We ran DFT-r2SCAN on Pb on the Ga site (Pb_Ga) in ZnInGaO4 (No. 160) (ordered approximant, net defect charge +1 e) and found that its distance from Pb to O (the 4 nearest O) is 2.09 Å, its stretching force constant between Pb and O (the 4 nearest O) is 11.5 eV/Å², its distance from Pb to O (the 5th nearest O) is 2.10 Å and its stretching force constant between Pb and O (the 5th nearest O) is 11.3 eV/Å².